Simulation summary

With HSE, we obtain for ZnBeSiO4 in R3 a calculated lowest direct bandgap of 6.14 eV.
With r²SCAN+rVV10, we obtain for K2AgAu2 in Imm2 a net spin moment of 0.00 μ_B/atom.
With r²SCAN, we obtain for ScMo2B4P (11-26) in P-6m2 a work function Φ of 4.21 eV.
Calculations on D019 Co3Pt in P63/mmc with r²SCAN yield a density ρ of 12.87 g/cm3, a formation energy with respect to competing phases of -49 meV atom⁻¹, an E_coh of 5.08 eV/atom and a N(EF) of 0.49 per eV per atom.
With r²SCAN+rVV10, we obtain for BeNH in P4/nmm (temperature: 300) a κL along c at 300 K (r2SCAN-BTE) of 9.10 W/m-K.
With r²SCAN+rVV10, we obtain for Cd2ZnBe7Te10 in Pmm2 (temperature: 300) a maximum directional lattice thermal conductivity at 300 K from the Boltzmann transport equation with r2SCAN of 11.60 W/m-K, an isotropic average of the lattice thermal conductivity tensor at 300 K without isotopic disorder (phonon Boltzmann equation, r2SCAN meta-GGA) of 9.72 W/m-K, a Γ_4ph/Γ_total of heat-carrying phonons at 300 K (r2SCAN, BTE) of 12.0 %, a phonon mean free path at which the normalized cumulative κL reaches 0.5 (BTE with r2SCAN, T = 300 K) of 48.0 nm, a phononic thermal conductivity κph parallel to the crystallographic a axis at 300 K from the BTE at the r2SCAN level of 11.09 W/m-K and a lattice thermal cond. κ_latt ∥ b (T = 300 K, r2SCAN, Boltzmann eq.) of 11.60 W/m-K.
With r²SCAN+rVV10 with independent particles and HSE06's gap, we obtain for MgH2Te2 in P-3m1 a νd of 12.3, a variation of the optical absorption onset with polarisation of 0.45 eV, an ε∞ (IPA) of 5.21, a theoretical maximum solar cell efficiency for a film 500 nm thick of 3.3 % and an α(589 nm) of 0.00 per μm.
Calculations on FeNi3 in P63/mmc with r²SCAN yield an incompressibility of 212 GPa.
Calculations on Cu3HgZn2GaSiTe8 in P2 with AMSET without the carriers' screening of phonons (r²SCAN's bands fitted to HSE06's, with spin-orbit coupling) yield a p-type carrier mobility at 600 K computed with AMSET of 56 cm2/V·s, an AMSET power factor S²σ at optimal hole doping at 600 K of 19.3 μW/(cm K²), a S (AMSET, p = 10¹⁹ cm⁻³, T = 600 K) of 361 μV K⁻¹, a figure of merit zT at 600 K and optimal hole doping, using an assumed value of κl of 0.77, an AMSET-calculated p-type mobility at 600 K along the axis with the second-highest mobility of 57 cm2/V·s and an inverse hole lifetime due to polar phonons in the impurity-free crystal at 600 K of 57.3 per ps.
Experimentally, CuAlO2 (R-3m) has a thermal conductivity of 3.5 W/(m K) (delafossite, 298 K, bulk material). Calculations on delafossite copper aluminum oxide in R-3m (temperature: 300) with r²SCAN yield a maximum directional lattice thermal conductivity at 300 K from the Boltzmann transport equation with r2SCAN of 74.79 W/m-K, an isotropic average of the lattice thermal conductivity tensor at 300 K without isotopic disorder (phonon Boltzmann equation, r2SCAN meta-GGA) of 63.25 W/m-K, a Γ_4ph/Γ_total of heat-carrying phonons at 300 K (r2SCAN, BTE) of 8.9 %, a phonon mean free path at which the normalized cumulative κL reaches 0.5 (BTE with r2SCAN, T = 300 K) of 83.8 nm and a κL along c at 300 K (r2SCAN-BTE) of 74.79 W/m-K.
Calculations on Ti2Po3O10 in P-1 with HSE yield a mean atomic volume of 13.1 Å^3/atom.
With r²SCAN, we obtain for ZnHf2Zr3Ta2O16 in P1 (temperature: 300) a maximum directional lattice thermal conductivity at 300 K from the Boltzmann transport equation with r2SCAN of 4.24 W/m-K, an isotropic average of the lattice thermal conductivity tensor at 300 K without isotopic disorder (phonon Boltzmann equation, r2SCAN meta-GGA) of 3.59 W/m-K, a Γ_4ph/Γ_total of heat-carrying phonons at 300 K (r2SCAN, BTE) of 8.4 %, a phonon mean free path at which the normalized cumulative κL reaches 0.5 (BTE with r2SCAN, T = 300 K) of 21.2 nm, a phononic thermal conductivity κph parallel to the crystallographic a axis at 300 K from the BTE at the r2SCAN level of 2.91 W/m-K and a lattice thermal cond. κ_latt ∥ b (T = 300 K, r2SCAN, Boltzmann eq.) of 3.63 W/m-K.